MoSSe (space group P-6m2), Fe-on-Mo substitution (FeMo) (next to 6 Se), 1 of 8 replaced
functional: HSE03
net spin moment of the cell: 2 μB
largest spin moment on one atom: 3.061 μB

NiRu (space group P4/mmm), (101) surface, 17.0 Å film
functional: AM05
calculated band gap: 0.0 eV